Computed values

BaYSe2F [P4/mmm], -1% biaxial strain in the (001) plane
functional: PBEsol
static dielectric constant: 30.6

RbLi2InBr5Cl [P1]
functional: PBEsol
static dielectric constant: 7.2

Sr$_{2}$SnO$_{4}$ [Pbam, No. 55]
functional: r2SCAN
static dielectric constant: 11.8

Cu$_{2}$ZnSiS$_{4}$ [Pmn2$_{1}$, No. 31]
functional: r2SCAN
static dielectric constant: 8.8